Calculated properties

tetragonal polymorph of Hf₀.₅Zr₀.₅O₂ (P42/nmc) with germanium replacing 18.8% of the host cations, fully relaxed, single Hf₁₃Zr₁₃Ge₆O₆₄ SQS by r2SCAN+rVV10 (remark: the tetragonal cell is distorted, and is tetragonal only on average) -> mean Bader charge of Ge 2.52 e, mean Bader charge of Hf 2.73 e, mean Bader charge of Zr 2.69 e, mean Bader charge of O -1.34 e
polar orthorhombic (Pca21) Hf₀.₅Zr₀.₅O₂ with Ge on 6.25% of the cation sites, (111) film, 0% epitaxial strain, one Hf₁₅Zr₁₅Ge₂O₆₄ SQS supercell by r2SCAN+rVV10 -> mean Bader charge of Ge 2.52 e, mean Bader charge of Hf 2.73 e, mean Bader charge of Zr 2.69 e, mean Bader charge of O -1.35 e